- Hf2ZrC3 [P-3m1]: r2SCAN fraction of the positive contribution to thermal expansion canceled by modes with negative Grüneisen parameters at 300 K (r2SCAN) 0.00 %, r2SCAN full-QHA average linear CTE at 300 K 5.9 10⁻⁶/K, r2SCAN thermal pressure coefficient between 300 and 1000 K 4.78 MPa/K
- MgSiF6 [R-3]: r2SCAN fraction of the positive contribution to thermal expansion canceled by modes with negative Grüneisen parameters at 300 K (r2SCAN) 0.00 %, r2SCAN full-QHA average linear CTE at 300 K 27.3 10⁻⁶/K, largest principal value of the r²SCAN thermal expansion tensor at 300 K 35.8 10⁻⁶/K, lowest linear thermal expansion coefficient in any direction at 300 K (r2SCAN) 2.4 10⁻⁶/K, lowest axial thermal expansion coefficient α_min at 300 K from r²SCAN 2.4 10⁻⁶/K
- Fe3AlH [Pm-3m]: r2SCAN fraction of the positive contribution to thermal expansion canceled by modes with negative Grüneisen parameters at 300 K (r2SCAN) 0.00 %, r2SCAN full-QHA average linear CTE at 300 K 10.7 10⁻⁶/K
- Fe3GaGe2 [P6/mmm]: r2SCAN fraction of the positive contribution to thermal expansion canceled by modes with negative Grüneisen parameters at 300 K (r2SCAN) 0.00 %, r2SCAN full-QHA average linear CTE at 300 K 12.0 10⁻⁶/K, Eα² at 300 K (Young's modulus E, mean linear CTE α from r2SCAN) 24.8 J/(m³ K²)
- B20 cobalt monosilicide: r2SCAN fraction of the positive contribution to thermal expansion canceled by modes with negative Grüneisen parameters at 300 K (r2SCAN) 0.00 %, r2SCAN full-QHA average linear CTE at 300 K 9.0 10⁻⁶/K, isochoric thermal pressure coefficient with all vibrational modes fully excited (r2SCAN) 7.25 MPa/K; vs experimental value: linear thermal expansion coefficient 10.6 10⁻⁶/K (300 to 1073 K)
- MgTe [F-43m]: r2SCAN fraction of the positive contribution to thermal expansion canceled by modes with negative Grüneisen parameters at 300 K (r2SCAN) 37 %, r2SCAN full-QHA average linear CTE at 300 K 6.2 10⁻⁶/K
- BaCa2MgSi2O8 [P-3]: r2SCAN fraction of the positive contribution to thermal expansion canceled by modes with negative Grüneisen parameters at 300 K (r2SCAN) 0.00 %, r2SCAN full-QHA average linear CTE at 300 K 10.6 10⁻⁶/K, absolute difference between the r2SCAN mean linear thermal expansion coefficient from 300 to 1000 K and 5 × 10⁻⁶/K 6.6 10⁻⁶/K
- Ni2GaO4 [Fd-3m]: r2SCAN fraction of the positive contribution to thermal expansion canceled by modes with negative Grüneisen parameters at 300 K (r2SCAN) 0.00 %, r2SCAN full-QHA average linear CTE at 300 K 5.6 10⁻⁶/K, thermal expansion mismatch Δα (r2SCAN mean α_L over 300–1000 K vs. 11 × 10⁻⁶/K) 4.22 10⁻⁶/K
- MnNi4 [I4/m]: r2SCAN fraction of the positive contribution to thermal expansion canceled by modes with negative Grüneisen parameters at 300 K (r2SCAN) 0.00 %, r2SCAN full-QHA average linear CTE at 300 K 12.3 10⁻⁶/K
- Ba3Al10TiO20 [C2/m]: r2SCAN fraction of the positive contribution to thermal expansion canceled by modes with negative Grüneisen parameters at 300 K (r2SCAN) 4 %, r2SCAN full-QHA average linear CTE at 300 K 5.7 10⁻⁶/K, r2SCAN thermal pressure coefficient between 300 and 1000 K 2.75 MPa/K
- ScTaN2 [P63/mmc]: r2SCAN fraction of the positive contribution to thermal expansion canceled by modes with negative Grüneisen parameters at 300 K (r2SCAN) 0.00 %, r2SCAN full-QHA average linear CTE at 300 K 5.5 10⁻⁶/K
- Nb3Al2N [P4132]: r2SCAN fraction of the positive contribution to thermal expansion canceled by modes with negative Grüneisen parameters at 300 K (r2SCAN) 0.00 %, r2SCAN full-QHA average linear CTE at 300 K 6.9 10⁻⁶/K